When gaseous RuH2(PF3)2 (name: dihydridobis(trifluorophosphine)ruthenium) is calculated with ωB97X-D3(BJ), the Hirshfeld charge on the Ru atom is 0.14 e, the Hirshfeld charge on each H atom is -0.06 e and the Hirshfeld charge on each trifluorophosphine ligand is -0.01 e.
We ran LAK + Boltzmann transport with a constant mean free path on Pd$_2$BaSb$_2$ (#139) (relaxed using the r2SCAN functional) (remark: not checked against measurements; without dispersion, so weakly bound layers or chains may lie too far apart) and found that its transverse orbital magnetoresistance Δρ/ρ (averaged over three axes, with field times mean free path at 100 T nm) is 0.73 %, its transverse orbital magnetoresistance Δρ/ρ (averaged over three axes, with field times mean free path at 1000 T nm) is 24 %, its longitudinal orbital magnetoresistance Δρ/ρ (averaged over three axes, with field times mean free path at 100 T nm) is 0.19 % and its longitudinal orbital magnetoresistance Δρ/ρ (averaged over three axes, with field times mean free path at 1000 T nm) is 7.5 %.
When Ni(CH$_2$CHCH$_2$)$_2$ adsorption on Ni-terminated δ-Ni$_2$Si(100), axes ordered b < a < c is calculated with detailed balance with unit sticking on r²SCAN+rVV10//rev-vdW-DF2 (remark: the same calculation in rev-vdW-DF2 missed its lab check on binding energies), the log10 of the desorption rate constant in s⁻¹ (200 °C) is -15.7, the log10 of the desorption rate constant in s⁻¹ (300 °C) is -9.8 and the log10 of the desorption rate constant in s⁻¹ (400 °C) is -5.7.
When Mo(CH3)F4 adsorbed on Mo(110) is calculated with RPBE//rev-vdW-DF2 (remark: the same calculation in rev-vdW-DF2 missed its lab check; some starts fell apart, so it may be short-lived), the formation energy (against Mo(s), CH4(g), HF(g) and H2(g)) is -1.78 eV.
When a 5-layer stack of MoS2 in AbA BcB AbA BaB AcA stacking (sites lettered from the bottom, anions in capitals) is calculated with rev-vdW-DF2 (remark: not checked against measurements), the calculated band gap is 0.94 eV.
When tetragonal (P42/nmc) Hf0.5Zr0.5O2 with Zn on 3.12% of the cation sites and compensating vacancies on 1.56% of the O sites (clamped to the polar phase's (001) plane at -2% biaxial strain, in its own lowest orientation, one quasi-random Zr16Hf15ZnO63 cell) is calculated with r²SCAN+rVV10, the effective coordination number of O is 3.3 and the mean bond length of O is 2.131 Å.
We ran RPBE//rev-vdW-DF2 on CH$_3$C(C)C(CH$_2$)(CH$_3$)O* + O* → CH$_3$C(C)C(CH)(CH$_3$)O* + OH* on Ru(0001) and found that its activation barrier from the separately adsorbed reactants is 1.65 eV.
We ran r²SCAN with semicore states on an O atom (bonded to 2 Ga and 1 Zn at 1.86 to 1.92 Å) in melt-quenched amorphous InGaZnO$_4$ (quench rate 270 K/ps) (melt-quench model no. 6, without defects) (remark: such values missed their lab check; a learned potential made the glass) and found that its quadrupole coupling C_Q of ¹⁷O is 4.47 MHz.
We ran ωB97M-V//ωB97X-D3(BJ) on the gas-phase ion-pair formation e⁻ + In(vinyl)3 → In(vinyl)2⁺ + C2H3⁻ + e⁻ (remark: not checked against measurements) and found that its thermochemical threshold energy at 0 K is 8.36 eV.
We ran B2GP-PLYP-D3(BJ)//ωB97X-D3(BJ) on gaseous MoCl3(NCMe)2 (name: bis(acetonitrile)trichloromolybdenum) (remark: not checked against measurements) and found that its vertical ionization energy is 6.47 eV, its adiabatic ionization energy is 5.91 eV, its vertical electron affinity is 0.76 eV, its adiabatic electron affinity (the anion is in loosely held pieces) is 1.63 eV and its anion vertical detachment energy (the anion is in loosely held pieces) is 3.02 eV.
We ran BEEF-vdW on rescaled rev-vdW-DF2 geometries on substitutional Zn at a lattice site 0.7 Å below the stepped Rh(211) surface (remark: the same calculation in rev-vdW-DF2 missed its lab check on pure metals) and found that its substitution energy (Zn taken from solid Zn, Rh returned to solid Rh) is -1.13 eV and its segregation energy (from the like site 4.5 Å deep, negative if this site is favored) is -0.72 eV.
When *Al(CH$_3$)$_3$I → *Al(CH$_3$)$_3$ + *I over Cu(111) is calculated with harmonic transition-state theory on rev-vdW-DF2 (remark: this method missed its lab check on barriers; only an estimate, as no saddle converged), the log10 of the backward rate constant in s⁻¹ (300 °C, per site at unit coverages) is 9.7.
When the reaction of H$_3$O⁺(aq) with the SiO$_2$ model cluster Si(OH)$_2$F-OSiH$_3$ that hydrolyzes the Si–O bond (no further explicit waters, etchant at 1 mol/L, associative path) is calculated with PBE0-D3(BJ)/SMD//B3LYP-D4 (remark: this method missed its lab check; with so few waters the separated reactants lie too high, so the etchant seems too reactive), the Gibbs energy barrier at 25 °C (largest rise from the reactants or any minimum reached first) is 84.7 kJ/mol and the log10 of the Eyring rate per bond in s⁻¹ (25 °C, 1 mol/L of etchant) is -2.0.
We ran HSE06 + transition-state theory with r²SCAN prefactors on O vacancy in amorphous In–Ga–Zn–O with a cation ratio In:Ga:Zn of 2:3:1 (sample average) (remark: a learned potential made the glass; not checked against measurements) and found that its log10 of the defect's diffusivity in cm²/s (at 100 °C, Fermi level at the conduction band minimum, with trapping at charge 0) is -22.0, its log10 of the defect's diffusivity in cm²/s (at 200 °C, Fermi level at the conduction band minimum, with trapping at charge 0) is -17.6, its log10 of the defect's diffusivity in cm²/s (at 300 °C, Fermi level at the conduction band minimum, with trapping at charge 0) is -14.8 and its log10 of the defect's diffusivity in cm²/s (at 400 °C, Fermi level at the conduction band minimum, with trapping at charge 0) is -12.8.
We ran PBE0-D3(BJ)//ωB97X-D3(BJ) on gaseous ReO (name: rhenium monoxide) (remark: a ground state's spin is unsure; lacks the spin-orbit correction) and found that its electronic energy of the sextet relative to the quartet is -0.09 eV.
We ran DFT-r2SCAN on Mo substituting for Al at the Σ3 (112)[1$\bar{1}$0] symmetric tilt grain boundary in CsCl-type NiAl (4.98 solute atoms/nm²) and found that its shortest Mo-Ni distance is 2.46 Å, its shortest Mo-Al distance is 2.57 Å, its Bader charge of the Mo solute is 0.06 e and its expansion normal to the boundary, relative to the clean one is 0.12 Å.
When hydrogen loss from adsorbed CH$_2$NH (CH$_2$NH* → CH$_2$N* + H*) on the Si/Ti-terminated C54-TiSi$_2$(131) slab with bulk axes a < b < c is calculated with harmonic transition-state theory on r²SCAN+rVV10//rev-vdW-DF2 (remark: the same calculation in rev-vdW-DF2 missed its lab check on barriers), the log10 of the forward rate constant in s⁻¹ (200 °C) is -1.9, the log10 of the forward rate constant in s⁻¹ (300 °C) is 0.8, the log10 of the forward rate constant in s⁻¹ (400 °C) is 2.7, the log10 of the backward rate constant in s⁻¹ (300 °C, per site at unit coverages) is -2.7 and the log10 of the reaction probability per collision from the gas (300 °C) is 0.0.
We ran HSE06 on r²SCAN geometries on an O atom (neighbours Ga at 1.86 Å (which has 4 O), Ga at 1.93 Å (3 O), Ga at 1.96 Å (6 O); 3.17 Å from the defect) at interstitial H (charge 0; as a hydroxyl; nearest metals Ga at 2.4 Å, Ga at 2.6 Å, Ga at 2.6 Å, Ga at 3.2 Å and Ga at 3.2 Å) in a-Ga$_2$O$_3$ (remark: a learned potential made the glass; this form is never the stable one in HSE06) and found that its net s spin on the atom (in its PAW sphere) is 0.014 electrons and its net p spin on the atom (in its PAW sphere) is 0.053 electrons.
When Sc3RhC4 (Immm) (r2SCAN structure, axes a < b < c) is calculated with r²SCAN + SOC + Boltzmann transport with a constant mean free path (remark: the same calculation in r2SCAN missed its lab check; the lattice has imaginary phonons at 295 K in one or more functionals; so anisotropic that a polycrystal's value can lie far from the mean), the apparent carrier density from the size of the mean Hall coefficient at 295 K is 2.95 ×10²² cm⁻³ and the Hall mobility at 295 K per nm of mean free path is 1.18 cm²/(V s).
When the gas-phase reaction WF6 + Si(O)(OSiH3)2 → W(OSiF(OSiH3)2)F5 (second reactant: a molecular model of a silanone, which is an Si=O; surface modeled: silica) is calculated with ωB97X-D3(BJ), the W-F distance (broken bond, in the product) is 4.41 Å, the W-F Mayer bond order (broken bond, in the product) is 0.00, the W-O distance (new bond in the product) is 1.83 Å, the W-O Mayer bond order (new bond in the product) is 1.23, the Si-F distance (new bond in the product) is 1.58 Å and the Si-F Mayer bond order (new bond in the product) is 1.23.
When a C atom (in C4H12HfN2; bonded to 3 H and N; one of 4 alike) of the adsorbed product of the step O-H* + O-Hf(NMe2)3* → (O)2Hf(NMe2)2* + HNMe2 (earlier: Hf(NMe2)4 binds at O-H and loses NMe2 as HNMe2) on hydroxyl-covered hexagonal La$_2$O$_3$(0001) bearing 10.0 OH groups per square nanometer (adsorption density 0.83 nm⁻²) is calculated with PBEsol ΔSCF on r²SCAN+rVV10 geometries (remark: its lab check passed, but had no case like this; one of several forms of this termination; the surface is metastable, as it has a lower form; the product may have lower forms; a little less sure, as it converged slowly), the core-level C 1s binding energy (from the vacuum level of the adsorbate-free surface, calibrated to one measured line) is 289.25 eV.
When an In atom (neighbours O at 2.06, 2.07, 2.08 and 2.09 Å; H at 1.96 Å; nearest metal Zn at 2.85 Å; 1.96 Å from the defect) at interstitial H (charge 0; as H on metal; nearest metals Zn at 1.7 Å, In at 2.0 Å, Zn at 2.3 Å, In at 2.8 Å and In at 2.9 Å) in amorphous In-Zn oxide (In:Zn = 1:2) is calculated with DFT-r2SCAN (remark: a learned potential made the glass; the structure isn't a minimum in HSE06; this form is never the stable one in HSE06), the net s spin on the atom (in its PAW sphere) is -0.007 electrons, the net p spin on the atom (in its PAW sphere) is 0.002 electrons and the net d spin on the atom (in its PAW sphere) is 0.020 electrons.
When oxygen vacancy with incorporated fluorine near the interface between amorphous SiO$_2$ and the amorphous InGaZnO$_4$ beneath it (z = 0.7 Å into amorphous InGaZnO$_4$, with z = 0 at interface 2) is calculated with DFT-HSE06 (remark: one site in one model; a lower structure may be missing; not checked against measurements), the binding energy (positive if bound) relative to interstitial F 3.8 Å into the amorphous SiO2 (Fermi level at mid-gap of amorphous InGaZnO4) is 2.26 eV and the binding energy (positive if bound) relative to interstitial F 3.8 Å into the amorphous SiO2 (Fermi level at the CBM of amorphous InGaZnO4) is 2.26 eV.
We ran HSE06 on r²SCAN geometries on an In atom (bonded to 5 O; 3.75 Å from the defect) at interstitial H (charge +1; as a hydroxyl; nearest metals Zn at 2.3 Å, Zn at 2.5 Å, In at 2.7 Å, Zn at 2.7 Å and In at 2.9 Å) in amorphous In-Zn mixed oxide with a molar In-to-Zn ratio of 1:1 (remark: such values missed their lab check, which had only other elements; a learned potential made the glass; includes a lasting rearrangement of the glass) and found that its quadrupole coupling C_Q of ¹¹⁵In is 264 MHz.
We ran r²SCAN+rVV10//rev-vdW-DF2 on loss of one H atom from adsorbed CH$_3$C(CH$_3$)CH$_3$ to the surface, forming CH$_3$C(CH$_2$)CH$_3$* and H*, on Al-terminated RuAl(100) (remark: the same calculation in rev-vdW-DF2 missed its lab check) and found that its activation barrier from the adsorbed reactant is 1.53 eV.
We ran transition-state theory on optB88-vdW//r²SCAN+rVV10 on the reaction [C4H9O3P]H* + MoF6 → [C4H9O3P]MoF5* + HF at a full inhibitor layer of butylphosphonic acid (bound by BuPO3H2 → PC4H10O3* + ½ H2; 5.6 per nm²), less one molecule per cell, on bare (100) face of TiN (at a gas pressure of 10 Pa, in a 1.78 nm² simulation cell) (remark: not checked against measurements; from a constrained structure, not a true saddle; the adsorbed precursor is ionized, so this holds only at about one per cell; the top may be a constrained point on the way into the layer; with estimated vibrations) and found that its Arrhenius activation energy of the reaction from the adsorbed state (400 °C) is 0.26 eV and its log10 of the rate constant of the reaction from the adsorbed state in s⁻¹ (400 °C) is 10.2.
When the reactant complex of the gas-phase ligand exchange CoCp(CO)2 + AlH3 → CoH(CO)2 + AlH2Cp (singlet state) is calculated with PBE0-D3(BJ)//ωB97X-D3(BJ) (remark: not checked against measurements), the enthalpy at 298 K relative to the separated reactants is -63.4 kJ/mol.
We ran DFT-HSE06 on Fe incorporated on the Ti sublattice in anatase (TiO$_2$) (charge 0, spin 2, about D2d symmetry, nucleus: O with 2 Ti at 1.91 to 1.95 Å and 1 Fe at 1.96 Å, 1.96 Å from the atom with the most spin, mean of 4 alike) and found that its isotropic ¹⁷O hyperfine coupling a is -13.8 MHz, its axial ¹⁷O hyperfine coupling b (A∥ = a + 2b) is -1.34 MHz, its quadrupole coupling eQVzz/h of ¹⁷O is -2.85 MHz, its field-gradient asymmetry η is 0.20, its net spin on the atom (in its Voronoi cell) is 0.073 electrons and its net s spin on the atom (in its PAW sphere) is 0.006 electrons.
When the gas-phase dissociation LaI2(OH)⁺ (rearranged) → LaI2 + OH⁺ is calculated with ωB97M-V//ωB97X-D3(BJ) (remark: not checked against measurements), the dissociation energy at 0 K is 10.34 eV.
When an ordered monolayer of the amine C10H6F17N (R-NH2 → RNH2*, R = 1H,1H,2H,2H-perfluorodecyl) on bare m-HfO$_2$($\bar{1}$11) surface is calculated with r²SCAN+rVV10 on rev-vdW-DF2 geometries (remark: not checked against measurements; a small difference, which magnifies errors), the reaction energy per added molecule (on going from 2.29 to 3.44 per nm², negative if favourable) is -1.6 eV.
We ran LDA on rescaled PBEsol geometries on a ScAl$_3$(332) slab (L12 structure, unreconstructed, vicinal to (111), lowest-energy edge termination in PBEsol at midway chemical potentials, whose least coordinated atom is Al with 7 neighbours, with 0.33 fewer Sc atoms per period than the crystal and its terraces would have) (remark: not checked against measurements) and found that its work function is 4.36 eV.
We ran CCSD(T)//ωB97X-D3(BJ) on gaseous IrCl2(OH) (name: dichloro(hydroxo)iridium) (remark: not checked against measurements; a ground state's spin is unsure) and found that its vertical ionization energy is 9.24 eV, its adiabatic ionization energy is 9.14 eV, its vertical electron affinity is 2.10 eV and its adiabatic electron affinity is 2.97 eV.